Crystal  Symmetry  Case  Method  Electron band mass [m_0]
monoclinic benzene (C$_6$H$_6$)  -  under biaxial strain of +1.5% in the (001) plane  HSE06+D3  1.40
C$_6$H$_6$IP  P2$_1$/m  -2.4% strain along the [010] axis, no transverse cell relaxation  optB88-vdW  1.16